| Crystal | Space group | Theory | Remark | net magnetic moment μ [μ_B/atom] |
|---|---|---|---|---|
| RbVBr3 | P6_3/mmc, hexagonal | r2SCAN+U+rVV10 | - | 0.0 |
| Cs3Cu2Zn2Te7 | C2/m, monoclinic | r2SCAN+rVV10 | - | 0.0 |
| Li4FeN2 | Immm, orthorhombic | DFT-r2SCAN | - | 0.6 |
| LuIn6P7S28 | I-4, tetragonal | r2SCAN+rVV10 | - | 0.0 |
| MgPt2Hg | P4/mmm | DFT-r2SCAN | - | 0.0 |
| Li3VO4 | P63mc | DFT-r2SCAN | - | 0.0 |
| K2PtSe2 | Immm, orthorhombic | DFT-r2SCAN | - | 0.0 |
| LiHg5 | P-62m, hexagonal | DFT-r2SCAN | - | 0.0 |
| Fr2LiVO4 | Cmc2_1, orthorhombic | r2SCAN+rVV10 | - | 0.0 |
| CuGa2Ge2P5 | C2, monoclinic | DFT-r2SCAN | - | 0.0 |
| Hg2(BF4)F | Imm2, orthorhombic | rev-vdW-DF2 | - | 0.0 |
| LuBeF5 | Pnma, orthorhombic | DFT-r2SCAN | - | 0.0 |
| beta-Ca2SiO4 | P2_1/c, monoclinic | DFT-r2SCAN | - | 0.0 |
| TiSe3 | Pmmn, orthorhombic | r2SCAN+rVV10 | - | 0.0 |
| Pb2ScSbO6 | P312 | DFT-HSE06 | - | 0.0 |
| Sr3Pd3GeP2 | P-62m, hexagonal | DFT-r2SCAN | - | 0.0 |
| c-Na3PS4 | - | DFT-PBEsol | - | 0.0 |
| YSiB3O8 | P2_1/c, monoclinic | DFT-r2SCAN | - | 0.0 |
| FeOsAu3Al3 | P4mm, tetragonal | DFT-r2SCAN | - | 0.0 |
| Mg2SnGeP4 | I-4, tetragonal | DFT-r2SCAN | - | 0.0 |
| CsTaO3 | R3m, rhombohedral | r2SCAN+rVV10 | - | 0.0 |
| RbGeBrF3 | Cm | DFT-r2SCAN | - | 0.0 |
| GaTeI | P3m1, trigonal | r2SCAN+D4 | - | 0.0 |
| PbI2 | P63/mmc | rev-vdW-DF2 | - | 0.0 |
| Sb3AsO6 | R-3m, rhombohedral | r2SCAN+rVV10 | - | 0.0 |
| LiClO4 | Pnma, orthorhombic | DFT-HSE06 | - | 0.0 |
| CsF5 | Imm2, orthorhombic | DFT-r2SCAN | - | 0.0 |
| K2AgAs | Cmcm, orthorhombic | vdW-DF3-opt2 | - | 0.0 |
| Gd2NF3 | P-4m2, tetragonal | DFT-r2SCAN | - | 0.0 |
| CsInS2 | I-42d, tetragonal | DFT-r2SCAN | - | 0.0 |
| ScNb3In2C2 | P3m1 | DFT-r2SCAN | - | 0.0 |
| Ho9Ti6TaO28 | Cm, monoclinic | DFT-r2SCAN | 4f moments left out | 0.0 |